First-principles data

α-cristobalite SiO2(101) with 4.9 single silanols per nm², Br atom (bonded to Ga; accepting an H bond from O; one of 3 alike) of intact adsorbed GaBr3, coverage 0.61 per nm² by r2SCAN on r2SCAN+rVV10 geometries -> Bader atomic charge q(Br) in the electronic ground state -0.51 e, QTAIM charge of Br in the presence of the core hole, including the hole's charge 0.17 e, extra electrons in the adsorbate's Bader volumes with the core hole relative to the ground state (overestimate of charge transfer) 0.09, difference between the highest and lowest initial-state Br 3d5/2 shifts of like atoms 0.30 eV
m-phase Hf0.5Zr0.5O2 (P21/c) containing barium at 6.25% and niobium at 12.5% of all cations, fully relaxed Hf13Zr13Nb4Ba2O64 supercell, one special quasi-random structure by DFT (LDA) (remark: not checked against measurements; the monoclinic phase is strongly distorted) -> smallest pseudocubic lattice constant 5.109 angstrom, median of the three pseudocubic lattice parameters 5.182 angstrom, largest pseudocubic lattice parameter 5.239 angstrom
trigonal Pd2Al3 [P-3m1, No. 164], isolated 1.03 nm thick (0001) slab, 10 atomic planes, both surfaces ending in Al 1.02 Å above the adjacent Pd plane as cut by DFT-r2SCAN (remark: not checked against measurements) -> formation energy per atom relative to the parent bulk crystal at 0 K 0.304 eV atom⁻¹, excess energy normalized by the nominal surface area at 0 K 1.58 J/m^2
methyl-terminated OSG (SiCOH) with Me/Si = 1.0 (Si22C22O33H66 cell), one NO molecule, at the migration bottleneck of one glass model, centred 1.91 Å from the nearest atom before gas insertion, tightest contact 2.50 Å from guest O to host H by PBE0-D3(BJ) on r2SCAN+rVV10 geometries (remark: not checked against measurements; the glass is a bond-switching model; the search can miss sites where the gas takes an electron or reacts; the top is approximate, as no saddle converged) -> energy barrier for permeation from the gas phase to the highest saddle point on the most favourable path through the glass 0.04 eV, diffusion barrier (highest point on the lowest-barrier path through the glass, relative to the lowest-energy site) 0.25 eV